Simulation summary

## reaction MoHCp(CO)3* → MoH(CO)3* + (Cp)* on Mo(110) precovered with 11.4 O per nm², slab cell with a surface area of 1.75 nm²
harmonic transition-state theory on rev-vdW-DF2 results
remark: this method missed its lab check on clean surfaces' barriers; the layer has a lower arrangement that the search missed; the barrier may be far too high, as the path may not begin at the reactant's lowest pose; the layer rearranges into a higher form than its reference, and a lower one may exist; DFT didn't follow the whole path; may be too fast, as any rise to the separated fragments isn't counted
log10 of the unblocked reaction probability per gas-surface encounter at 300 °C (no blocking by the layer): -17.8

## the reaction chd* → cyclo[CH2CHCHCHCHCH]* + H* on Ru(0001) precovered with 1.3 dmbd per nm², 1.59 nm² cell, chd: 1,3-cyclohexadiene, dmbd: 2,3-dimethylbutadiene
harmonic transition-state theory on RPBE//rev-vdW-DF2 results
remark: any barrier to entering the layer is left out; may be too fast, as any rise to the separated fragments isn't counted
log10 of the unblocked reaction probability per gas-surface encounter at 300 °C (no blocking by the layer): -2.5

## the reaction Rh(EtCp)(CO)2* → Rh(cyclo[C(CHCH3)CHCHCHCH])(CO)2* + H* on Rh(111) precovered with 7.6 CO per nm², 1.57 nm² cell
harmonic transition-state theory on optB88-vdW//rev-vdW-DF2 results
remark: the same calculation in rev-vdW-DF2 missed its lab check on clean surfaces' barriers; any barrier to entering the layer is left out; may be too fast, as any rise to the separated fragments isn't counted
log10 of the unblocked reaction probability per gas-surface encounter at 300 °C (no blocking by the layer): 0.0

## the reaction Ir(EtCp)(chd)* → Ir(cyclo[CH2CHCHCHCHCH])(EtCp)* + H* on Ir(111) precovered with 5.6 NH per nm², 1.61 nm² cell, chd: 1,3-cyclohexadiene
harmonic transition-state theory on r2SCAN+rVV10//rev-vdW-DF2 results
remark: the same calculation in rev-vdW-DF2 missed its lab check on clean surfaces' barriers; counts from the reactant's rearranged layer; the search may have missed a lower arrangement of the layer; any barrier to entering the layer is left out; may be too fast, as any rise to the separated fragments isn't counted
log10 of the unblocked reaction probability per gas-surface encounter at 300 °C (no blocking by the layer): -4.6